{"formula": "amorphous SiO2 on amorphous InGaZnO4", "case": "Ga atom (bonded to 3 O at 1.79 to 1.85 Å and 1 F at 1.90 Å; bonded to the added F; 2.7 Å into the amorphous InGaZnO4 from the interface) at an O vacancy with added F (charge +1; 1.3 Å into the amorphous InGaZnO4 from the interface) in a stack", "xc": "PBEsol ΔSCF on HSE06 geometries", "remark": "atoms' shifts narrowly missed their lab check; one small model of the interface; includes a wider rearrangement of the stack", "Ga 2p core-level shift relative to the same atom in the defect-free structure [eV]": 0.66, "ΔE_B^initial(Ga 2p) vs. the same atom without the defect [eV]": 0.55, "core-hole screening contribution to the Ga 2p shift with respect to the same atom in the absence of the defect [eV]": 0.11}
{"formula": "amorphous InGaZnO4", "case": "Ga atom (neighbours O at 1.88, 1.90, 1.95 and 2.01 Å; H at 1.67 Å; nearest metal In at 2.95 Å; 1.67 Å from the defect) at an O vacancy holding two H (charge 0; as two H on metals; the missing O was bonded to 2 In, 1 Ga and 1 Zn; nearest metals Ga at 2.1 Å, In at 2.2 Å, Zn at 2.3 Å, In at 2.5 Å and Zn at 3.2 Å)", "xc": "HSE06 ΔSCF on r²SCAN geometries", "remark": "not checked against measurements; a learned potential made the glass", "Ga 2p core-level binding energy shift relative to the Ga average in the defect-free film [eV]": 0.06}
{"formula": "diamond cubic Si", "case": "Ga–Bi defect pair (GaSi–BiSi), charge 0, atom: Ga with 3 Si at 2.36 Å and 1 Bi at 2.67 Å, part of the defect", "xc": "PBEsol ΔSCF on r²SCAN geometries", "remark": "such values missed their lab check, which had only other elements; one k-point can split like atoms by about 0.3 eV", "Ga 2p XPS chemical shift vs. Ga on the Si site (q = -1) [eV]": 0.62}
{"formula": "non-crystalline In–Ga–Zn oxide with [In]:[Ga]:[Zn] = 3:2:1", "case": "Ga atom (neighbours O at 1.77, 1.85, 1.87 and 1.89 Å; nearest metal Zn at 2.78 Å; 3.78 Å from the defect) at interstitial H (charge +1; as a hydroxyl; nearest metals In at 2.4 Å, In at 2.6 Å, Ga at 2.6 Å, Ga at 2.6 Å and Zn at 2.7 Å)", "xc": "HSE06 ΔSCF on r²SCAN geometries", "remark": "not checked against measurements; a learned potential made the glass; without the cell's charged background, about 0.2 eV higher per unit of positive charge", "Ga 2p core-level binding energy shift relative to the Ga average in the defect-free film [eV]": 0.35}
{"formula": "amorphous In-Ga oxide (In:Ga = 1:1)", "case": "Ga atom (with a share of the trapped electrons; neighbours O at 1.84 and 1.86 Å; nearest metal In at 2.76 Å; 2.09 Å from the defect) at an O vacancy holding one H (charge -1; as H on metal; the missing O was bonded to 1 In and 2 Ga; nearest metals Ga at 1.9 Å, Ga at 2.1 Å, In at 2.2 Å, In at 3.5 Å and Ga at 3.7 Å)", "xc": "LAK ΔSCF on r²SCAN geometries", "remark": "not checked against measurements; a learned potential made the glass; metals trap two of the electrons, and in HSE06 such forms are almost never as stable as charge +1; without the cell's charged background, about 0.2 eV higher per unit of positive charge", "Ga 2p core-level binding energy shift relative to the Ga average in the defect-free film [eV]": -0.43}
{"formula": "non-crystalline In–Ga–Zn oxide with [In]:[Ga]:[Zn] = 2:3:1", "case": "Ga atom (with a share of the trapped electrons; neighbours O at 1.93, 1.95 and 1.99 Å; nearest metal Zn at 2.51 Å; 1.77 Å from the defect) at an O vacancy holding one H (charge -1; as H on metal; the missing O was bonded to 1 In, 2 Ga and 1 Zn; nearest metals Zn at 1.5 Å, Ga at 1.8 Å, Ga at 2.1 Å, Zn at 2.6 Å and In at 3.6 Å)", "xc": "HSE06 ΔSCF on r²SCAN geometries", "remark": "not checked against measurements; a learned potential made the glass; metals trap two of the electrons, and in HSE06 such forms are almost never as stable as charge +1; without the cell's charged background, about 0.2 eV higher per unit of positive charge", "Ga 2p core-level binding energy shift relative to the Ga average in the defect-free film [eV]": -1.07}
{"formula": "hexagonal GaN", "case": "H–P defect pair (H_i–P_N), charge -1, atom: Ga with 1 H at 1.63 Å, 3 N at 1.99 to 2.00 Å and 1 P at 2.25 Å, 1.6 Å from the defect", "xc": "HSE06 ΔSCF on r²SCAN geometries", "remark": "such values missed their lab check, which had only other elements", "binding-energy shift of the Ga 2p photoemission peak from its position in the defect-free material [eV]": -1.09}
{"formula": "amorphous In-Ga-Zn oxide (In:Ga:Zn = 1:3:2)", "case": "Ga atom (neighbours O at 1.86, 1.93, 1.96 and 2.06 Å; H at 1.76 and 2.15 Å; nearest metal Zn at 2.86 Å; 1.76 Å from the defect) at an O vacancy holding two H (charge 0; as two H on metals; the missing O was bonded to 2 In and 1 Ga; nearest metals In at 1.8 Å, Ga at 1.8 Å, In at 2.3 Å, Ga at 3.1 Å and Ga at 3.2 Å)", "xc": "LAK ΔSCF on r²SCAN geometries", "remark": "not checked against measurements; a learned potential made the glass", "Ga 2p core-level binding energy shift relative to the Ga average in the defect-free film [eV]": 0.50}
{"formula": "non-crystalline In–Ga–Zn oxide with [In]:[Ga]:[Zn] = 2:1:3", "case": "Ga atom (neighbours O at 1.86, 1.89, 1.89 and 1.93 Å; H at 1.82 Å; nearest metal Zn at 2.87 Å; 1.82 Å from the defect) at an O vacancy holding two H (charge +2; as one H on metal and a hydroxyl; the missing O was bonded to 1 In and 3 Zn; nearest metals Zn at 1.7 Å, Zn at 2.2 Å, Zn at 2.2 Å, In at 2.5 Å and Zn at 3.0 Å)", "xc": "r²SCAN ΔSCF", "remark": "not checked against measurements; a learned potential made the glass; without the cell's charged background, about 0.2 eV higher per unit of positive charge", "Ga 2p core-level binding energy shift relative to the Ga average in the defect-free film [eV]": -0.05}
{"formula": "amorphous Ga2O3", "case": "Ga atom (neighbours O at 1.83, 1.83, 1.87 and 1.88 Å; nearest metal Ga at 2.91 Å; 2.17 Å from the defect) at an O vacancy (charge +2; the missing O was bonded to 4 Ga; nearest metals Ga at 2.1 Å, Ga at 2.2 Å, Ga at 2.3 Å, Ga at 2.4 Å and Ga at 3.3 Å)", "xc": "LAK ΔSCF on r²SCAN geometries", "remark": "not checked against measurements; a learned potential made the glass; without the cell's charged background, about 0.2 eV higher per unit of positive charge", "Ga 2p core-level binding energy shift relative to the Ga average in the defect-free film [eV]": 0.43}
{"formula": "non-crystalline In–Ga–Zn oxide with [In]:[Ga]:[Zn] = 1:3:6", "case": "Ga atom (with a share of the trapped electrons; neighbours O at 1.82, 1.90 and 1.92 Å; nearest metal Ga at 2.36 Å; 2.64 Å from the defect) at an O vacancy (charge 0; the missing O was bonded to 1 Ga and 3 Zn; nearest metals Zn at 2.1 Å, Zn at 2.1 Å, Zn at 2.5 Å, Ga at 2.6 Å and Ga at 3.1 Å)", "xc": "r²SCAN ΔSCF", "remark": "not checked against measurements; a learned potential made the glass", "Ga 2p core-level binding energy shift relative to the Ga average in the defect-free film [eV]": -0.46}
{"formula": "a-Ga-Zn-O (cation ratio Ga:Zn = 2:1)", "case": "nearest metal to an H on metal at interstitial H (charge -1)", "xc": "r²SCAN ΔSCF", "remark": "not checked against measurements; a learned potential made the glass; without the cell's charged background, about 0.2 eV higher per unit of positive charge; most sites include a lasting rearrangement of the glass; most sites probably have a lower form", "average Ga 2p binding energy shift for 4 sites occupied by Ga, with respect to the Ga average in the defect-free film [eV]": -0.08, "lowest Ga 2p binding energy shift among 4 Ga sites with respect to the Ga average in the defect-free film [eV]": -0.44, "highest Ga 2p core-level shift among 4 Ga sites, relative to the mean Ga 2p binding energy of the defect-free film [eV]": 0.20}
{"formula": "a-Al2O3-coated a-InGa3Zn2O8", "case": "Ga atom (bonded to 4 O at 1.79 to 1.95 Å; 2.2 Å from the defect's centre; 0.4 Å into the amorphous InGa3Zn2O8 from the interface) at an O vacancy with added 2 H (charge +4; 1.1 Å into the amorphous Al2O3 from the interface) in a stack", "xc": "r²SCAN ΔSCF on HSE06 geometries", "remark": "atoms' shifts narrowly missed their lab check; one small model of the interface; includes a wider rearrangement of the stack; atoms move off their sites; the passivant doesn't stay bonded at the defect", "Ga 2p core-level shift relative to the same atom in the defect-free structure [eV]": 0.97}
{"formula": "a-Ga-Zn-O (cation ratio Ga:Zn = 1:1)", "case": "Ga atom (neighbours O at 1.81, 1.83, 1.86 and 1.98 Å; nearest metal Zn at 2.98 Å; 2.7 Å from the defect) at interstitial H (charge +1; as a hydroxyl; nearest metals Zn at 2.4 Å, Zn at 2.4 Å, Zn at 2.5 Å, Ga at 2.6 Å and Ga at 2.7 Å)", "xc": "r²SCAN ΔSCF", "remark": "not checked against measurements; a learned potential made the glass; includes a lasting rearrangement of the glass; without the cell's charged background, about 0.2 eV higher per unit of positive charge", "Ga 2p core-level binding energy shift relative to the Ga average in the defect-free film [eV]": 0.15}
{"formula": "amorphous In-Ga-Zn oxide (In:Ga:Zn = 2:1:1)", "case": "Ga atom (with a share of the trapped electrons; neighbours O at 1.87, 1.90 and 1.98 Å; nearest metal In at 2.75 Å; 1.54 Å from the defect) at an O vacancy (charge 0; the missing O was bonded to 1 In, 1 Ga and 1 Zn; nearest metals Ga at 1.5 Å, In at 1.7 Å, Zn at 2.0 Å, Ga at 3.1 Å and Zn at 3.5 Å)", "xc": "LAK ΔSCF on r²SCAN geometries", "remark": "not checked against measurements; a learned potential made the glass", "Ga 2p core-level binding energy shift relative to the Ga average in the defect-free film [eV]": 0.04}
{"formula": "non-crystalline In–Ga–Zn oxide with [In]:[Ga]:[Zn] = 1:1:2", "case": "Ga atom (with a share of the trapped electrons; neighbours O at 1.90, 1.93 and 2.06 Å; nearest metal Zn at 2.67 Å; 3.5 Å from the defect) at an O vacancy holding one H (charge -1; as H on metal; the missing O was bonded to 2 Ga and 1 Zn; nearest metals Ga at 1.6 Å, Zn at 2.0 Å, In at 3.0 Å, Zn at 3.2 Å and Zn at 3.4 Å)", "xc": "r²SCAN ΔSCF", "remark": "not checked against measurements; a learned potential made the glass; it may ionize in a larger cell; metals trap two of the electrons, and in HSE06 such forms are almost never as stable as charge +1; includes a lasting rearrangement of the glass; without the cell's charged background, about 0.2 eV higher per unit of positive charge", "Ga 2p core-level binding energy shift relative to the Ga average in the defect-free film [eV]": -1.03}
{"formula": "amorphous In-Ga-Zn oxide (In:Ga:Zn = 5:1:3)", "case": "Ga atom (neighbours O at 1.83, 1.83, 1.84 and 1.86 Å; nearest metal Zn at 3.20 Å), defect-free, quenched sample 2", "xc": "r²SCAN ΔSCF", "remark": "not checked against measurements; a learned potential made the glass", "Ga 2p core-level binding energy shift relative to the Ga average in the defect-free film [eV]": -0.52}
{"formula": "a-In-Ga-O (cation ratio In:Ga = 3:1)", "case": "Ga atom (with a share of the trapped electrons; neighbours O at 1.85, 1.87 and 1.97 Å; nearest metal Ga at 2.97 Å; 1.62 Å from the defect) at an O vacancy (charge 0; the missing O was bonded to 2 In and 1 Ga; nearest metals Ga at 1.6 Å, In at 2.0 Å, In at 2.2 Å, Ga at 3.0 Å and In at 3.5 Å)", "xc": "HSE06 ΔSCF on r²SCAN geometries", "remark": "not checked against measurements; a learned potential made the glass", "Ga 2p core-level binding energy shift relative to the Ga average in the defect-free film [eV]": -0.62}
{"formula": "zinc-blende GaAs", "sg": "F-43m", "case": "As on Ga's site next to N on As's site, charge 0, atom: Ga with 1 N at 1.93 Å and 3 As at 2.46 to 2.53 Å, 1.9 Å from the defect", "xc": "r²SCAN ΔSCF", "remark": "such values missed their lab check, which had only other elements; one k-point can split like atoms by about 0.3 eV", "binding-energy shift of the Ga 2p photoemission peak from its position in the defect-free material [eV]": -0.11, "initial-state contribution to the Ga 2p core-level shift relative to the perfect crystal [eV]": -0.24, "final-state contribution to the Ga 2p core-level shift relative to the perfect crystal [eV]": 0.13}
{"formula": "SiO2 on polar Al0.25Ga0.75N surfaces", "case": "Ga atom (bonded to 4 N at 1.95 to 1.96 Å; 5.8 Å into the Al0.25Ga0.75N from the interface at the metal face (0001) of Al0.25Ga0.75N) in a stack", "xc": "PBEsol ΔSCF on HSE06 geometries", "remark": "atoms' shifts narrowly missed their lab check; one small model of the interface", "Ga 2p XPS peak shift toward higher binding energy from the average position inside the Al0.25Ga0.75N [eV]": -0.01, "gallium 2p binding energy shift excluding final-state effects, measured from the average line inside the Al0.25Ga0.75N [eV]": -0.01, "total minus initial-state Ga 2p core-level shift (both relative to the mean line inside the Al0.25Ga0.75N) [eV]": 0.00}
{"formula": "pseudomorphic Al0.25Ga0.75N/GaN(0001)", "case": "Ga atom (bonded to 4 N at 1.89 to 2.32 Å and 1 H at 1.94 Å; bonded to the added H; 6.0 Å into the Al0.25Ga0.75N from the interface at the Ga face (0001) of GaN) at interstitial H (charge +1; 4.9 Å into the Al0.25Ga0.75N from the interface at the N face (000-1) of GaN) in a stack", "xc": "HSE06 ΔSCF", "remark": "atoms' shifts narrowly missed their lab check; one small model of the interface; the alloy is an ordered stand-in; includes this model's interface dipole", "Ga 2p binding energy shift referenced to the average in the interior of defect-free GaN [eV]": 1.22}
{"formula": "a-In-Ga-O (cation ratio In:Ga = 1:2)", "case": "Ga atom (neighbours O at 1.79, 1.80, 1.93 and 1.96 Å; nearest metal Ga at 3.05 Å; 2.15 Å from the defect) at an O vacancy (charge +2; the missing O was bonded to 1 In and 2 Ga; nearest metals In at 1.9 Å, Ga at 2.0 Å, Ga at 2.1 Å, In at 3.3 Å and In at 3.4 Å)", "xc": "LAK ΔSCF on r²SCAN geometries", "remark": "not checked against measurements; a learned potential made the glass; includes a lasting rearrangement of the glass; without the cell's charged background, about 0.2 eV higher per unit of positive charge", "Ga 2p core-level binding energy shift relative to the Ga average in the defect-free film [eV]": 0.33}
{"formula": "amorphous In-Ga-Zn oxide (In:Ga:Zn = 1:1:4)", "case": "Ga atom (with a share of the trapped electrons; neighbours O at 2.01, 2.03 and 2.05 Å; nearest metal Zn at 2.62 Å; 1.45 Å from the defect) at an O vacancy (charge 0; the missing O was bonded to 1 In, 1 Ga and 1 Zn; nearest metals Ga at 1.4 Å, Zn at 1.5 Å, In at 2.8 Å, Ga at 3.3 Å and Zn at 3.5 Å)", "xc": "r²SCAN ΔSCF", "remark": "not checked against measurements; a learned potential made the glass", "Ga 2p core-level binding energy shift relative to the Ga average in the defect-free film [eV]": -0.38}
{"formula": "SiO2 on polar GaN surfaces", "case": "Ga atom (bonded to 3 N at 1.97 to 2.10 Å and 1 Ga at 2.67 Å; 1.8 Å from the defect's centre; 5.8 Å into the GaN from the interface at the Ga face (0001) of GaN) at an N vacancy (charge -1; 5.9 Å into the GaN from the interface at the N face (000-1) of GaN) in a stack", "xc": "PBEsol ΔSCF on HSE06 geometries", "remark": "atoms' shifts narrowly missed their lab check; one small model of the interface", "Ga 2p binding energy shift referenced to the average in the interior of defect-free GaN [eV]": -0.72, "initial-state contribution to the Ga 2p core-level shift relative to the mean line position inside defect-free GaN [eV]": -0.24, "Ga 2p final-state shift vs. the average peak position in the interior of the pristine GaN [eV]": -0.48}